Calculations on an N atom (bonded to 1 H at 1.01 Å and 2 Si at 1.71 to 1.75 Å; 5.1 Å from the defect's centre; 2.9 Å into the amorphous Si3N4 from the interface) at an N vacancy (charge -1; 5.8 Å into the amorphous Si3N4 from the interface) in a stack of SiO2 on Si3N4 with hybrid DFT (HSE06) (remark: one small model of the interface) yield a q_N (IAO, ground state) of -1.03 e.